DFT results

compound, symmetry, method, result
ScTiRuIn, P4mm, r2SCAN, D_calc 7.092 g/cm^3; average nearest-neighbor distance ⟨dNN⟩ 2.755 angstrom; a-axis lattice constant 3.158 angstrom; c 7.246 angstrom; avg. NN distance at the Ti site (13 neighbors) 2.927 angstrom
PbHg2ZnTe4, R3m, HSE06, D_calc 6.756 g/cm^3; average nearest-neighbor distance ⟨dNN⟩ 2.821 angstrom; a-axis lattice constant 4.570 angstrom; c 48.28 angstrom; avg. NN distance at the Pb site (4 neighbors) 3.146 angstrom